Calculated properties

- the aqueous cleavage of the Si-O bond of Si(CH3)2(OH)-OH (a cluster model of a low-k organosilicate) by water (helped by H3PO4), 3 further explicit waters, etchant at 1 mol/L, direct path with no adduct: LC-ωPBE-D3(BJ)/SMD//B3LYP-D4 (remark: this method missed its lab check) Gibbs free energy of the reactant complex relative to the separated reactants at 25 °C 9.4 kJ/mol, Gibbs energy of the transition state relative to the separated reactants (Si-O forming, Si-O breaking and H transfer, 25 °C) 86.8 kJ/mol, ΔG of the product complex vs. separated reactants (25 °C) 16.9 kJ/mol
- monoclinic HfO2 (P2_1/c), interstitial F adjacent to Nb on the Hf site, charge +1, spin 1/2, about C1 symmetry, nucleus: O with 1 F at 2.09 Å, 3 Hf at 2.18 to 2.23 Å and 1 O at 2.23 Å, with the most spin: HSE06 p-projected spin magnetization within the atom's PAW sphere 0.616 electrons
- α-Al2O3, interstitial H adjacent to Hf on the Al site, μ_tot(q = +2) = 0 μB, μ_tot(q = +1) = 1 μB, q = +1 in a metastable atomic configuration: DD-r2SCAN (remark: one charge is never the lowest (negative U); the pair isn't bound at some charges) (+1/+2) thermodynamic transition level above the valence band edge 7.67 eV, (+1/+2) thermodynamic transition level below the conduction band edge 2.47 eV
- pristine Ru(0001), band of the skeletal bend at C bonded to O, Ru and W (mixed with the skeletal bend at C bonded to O and W; skeletal bend at W bonded to four C and four Ru; the higher in wavenumber of 2 such; one mode per cell) at the reacting site after the step W(CO)5* → W(CO)4* + CO* (earlier: W(CO)6 dissociates at its bond to CO), in-plane cell area of 1.0 nm²: r2SCAN+rVV10 (remark: the product may have lower forms) proportion of the band due to the named motion 22 %
- tungsten substituted on a Si site at the CSL interface between C54-type TiSi2(001) and bcc Ta(110), substituting for Si 1.3 Å from the interface plane, one solute atom per 1.18 nm², matched at 6:15 surface cells, rotated by 10.7°, Ta strained by 1.6% and 0.2%, with a the shortest axis and c the longest: r2SCAN (remark: not checked against measurements; an idealized interface, with no sites tried inside the Ta) solute segregation energy, referenced to a substitutional site in bulk TiSi2 (negative values favour segregation) -1.23 eV
- WC (P-6m2), migration of the Pd interstitial: r2SCAN net Bader charge of the Pd atom in the transition state -0.49 e, Pd magnetic moment at the saddle point 0 μ_B, saddle-point relaxation volume 19.9 Å3, closest Pd-C contact in the saddle-point configuration 2.07 angstrom, closest Pd-W contact in the saddle-point configuration 2.33 angstrom
- beta-Ga2O3 (C2/m), vacant Ga site adjacent to Hf on the Ga site, charge 0, spin 1, on the Ga site with 4 O at a mean 1.84 Å and the Ga site with 4 O at a mean 1.84 Å, about C2h symmetry, nucleus: O with 4 Ga at 1.88 to 2.10 Å, 2.77 Å from the atom with the most spin, mean of 4 alike: PBEsol on HSE06 geometries Fermi contact hyperfine coupling a_iso of ¹⁷O -0.67 MHz, axial component of the ¹⁷O hyperfine tensor, (A∥ − A_iso)/2 -3.61 MHz, oxygen-17 quadrupole coupling constant (QCC) -2.14 MHz, atomic spin population (Voronoi partitioning) 0.042 electrons
- amorphous indium-gallium oxide (3:1 In:Ga), O atom (bonded to 3 In and 1 Ga; 3.71 Å from the defect) (the lower in coupling of 2 such) at interstitial H (charge -1; as a hydroxyl; nearest metals Ga at 2.3 Å, In at 2.6 Å, In at 2.8 Å, Ga at 3.0 Å and In at 3.3 Å): r2SCAN (remark: such values missed their lab check; a learned potential made the glass; the structure isn't a minimum in HSE06; it may ionize in a larger cell; metals trap two of the electrons, and in HSE06 such forms are almost never as stable as charge +1; includes a lasting rearrangement of the glass) ¹⁷O quadrupolar coupling constant C_Q -1.65 MHz, ηQ 0.61
- isolated W adatom on Pt(111) under 1.5% biaxial tensile strain: PBEsol energy change on exchange with a top-layer atom -1.905 eV
- H diffusion into the Mo(111) surface, most weakly bound H of a 15.5 atoms/nm² adlayer (8 per cell), others left on the surface, from its most stable surface site to the most stable site up to 2.15 Å deep, no tunneling: rev-vdW-DF2 + harmonic transition-state theory (remark: not checked against measurements; a lower route may have been missed; rough, as the saddle is mainly a motion of other atoms) decadic logarithm of the 200 °C rate coefficient in s⁻¹ 3.1, decadic logarithm of the 300 °C rate coefficient in s⁻¹ 4.9, decadic logarithm of the 400 °C rate coefficient in s⁻¹ 6.1
- Ge(100)-2×1 saturated with one SH and one H per dimer (SH groups aligned on one side of the row), band of the Ge-S stretch of SH bonded to Ge (2 modes per cell) at the reacting site before the step S-H* + SiMe3(NMe2) → S-SiMe3* + HNMe2, in-plane cell area of 1.3 nm²: rev-vdW-DF2 harmonic freq. (intensity-weighted avg.) 354 cm^-1
- Al0.75Sc0.25N:Zr with compensating cation vacancies, layered hexagonal with the layers fixed flat, cation-site fractions 6.25% Zr and 2.08% vacant, epitaxially strained to the (0001) plane of the wurtzite phase at 0% biaxial strain, single Al32Sc12Zr3N48 SQS: r2SCAN (remark: not checked against measurements) lattice constant a 3.279 angstrom, unit-cell edge c 4.525 angstrom